Computed values

At the r²SCAN on r²SCAN+rVV10 geometries level, a Pca2_1 Hf$_{0.5}$Zr$_{0.5}$O$_{2}$ (001) slab in vacuum (6 cation layers) (polar axis [001], Hf planes alternating with Zr planes, 1×2 cell, 1 × (O²⁻ adsorbed on the + face, O²⁻ removed from the − face) per 53 Å² cell) (remark: not checked against measurements; it may have no barrier to the lower form; rough, as the bare film leaves this phase; only metastable) shows a formation energy per surface charge pair, referenced to the bare film (negative values are favorable) of 2.278 eV.
At the r²SCAN+rVV10 level, the 5-cation-layer unsupported (011) slab of polar Pmn2_1 HfO$_{2}$ (indexed on a 3.4 × 5.1 × 3.8 Å cell, with 1 × (OH⁻ added on the positive face and H⁺ added on the negative face) per 43 Å² cell, faces named by its polarization as cut) (remark: not checked against measurements; the film left that phase as it relaxed, and what it became depends on the search; rough, as the bare film leaves this phase) shows a reaction energy relative to the bare film per pair of charges added to the surfaces, with uptake of H$_{2}$O (negative if favorable) of -0.508 eV.
At the LDA on r²SCAN+rVV10 geometries level, a free-standing (011) film of 4 cation layers cut from polar orthorhombic (Pca21) ZrO2 (polar axis c, with 1 × (F⁻ added on the positive face and O replaced by F on the negative face) per 38 Å² cell) (remark: not checked against measurements; rough, as the bare film leaves this phase) shows an E(modified film + released H$_{2}$O) − E(bare film + consumed HF), per pair of charges added to the faces of -1.702 eV.